Within r2SCAN+D3(BJ), SnLu2MgO6 (space group #148) is found to have a lowest optical phonon at the zone centre (negative if imaginary) of 119.2 cm⁻¹, a mean electronic relative permittivity of 3.766, a long-wavelength refractive index (mean over directions) of 1.941 and a birefringence (extraordinary less ordinary index) of -0.014.

SrIrZn2 (space group R3m) (-3% biaxial strain in the (0001) plane) was studied in SG4, where its lowest optical phonon at the zone centre (negative if imaginary) equals 50.20 cm⁻¹.